{"formula": "Sc5Ir4Pd", "sg": "P4/mmm", "case": "(110) surface, 4.5 Å film", "xc": "DFT-LDA", "remark": "doubtful: it includes the strain energy of another functional's geometry", "γ_surf [J/m^2]": 2.09}
{"formula": "LaNiSnSi", "sg": "Cmcm", "case": "(001) surface, 8.6 Å film", "xc": "SOGGA", "computed bandgap energy [eV]": 0.00}
{"formula": "AlGa4Pd3Y2", "sg": "P-4m2", "xc": "BLYP", "near-Fermi-level density of states (DOS, window half-width ≈ 0.4 eV) [states/eV per atom]": 0.510}
{"formula": "Hf4ZrBN4", "sg": "I4/m", "xc": "PET-MAD-S 1.6 (machine-learned potential)", "Debye temperature (elastic) [K]": 519.8}
{"formula": "NiAl5", "sg": "P-3m1", "case": "(11-20) surface, 8.4 Å film", "xc": "MEAM (force field)", "γ_surf [J/m^2]": 1.06}
{"formula": "VWSi4", "sg": "P4/mmm", "case": "(110) surface, 9.0 Å film", "xc": "r²SCAN", "average nearest-neighbor distance [Å]": 2.515, "vertical distance between the film's topmost and bottommost nuclei [Å]": 6.828, "minimum distance between any two atoms [Å]": 2.441}
{"formula": "(0 1 0) AsRhTe surface", "sg": "P21/c", "case": "slab thickness = 12.3 Å", "xc": "r²SCAN", "γ_surf [J/m^2]": 1.04}
{"formula": "AgAuBaMg2", "sg": "I4mm", "xc": "HSEsol", "near-Fermi-level density of states (DOS, window half-width ≈ 0.4 eV) [states/eV per atom]": 0.449}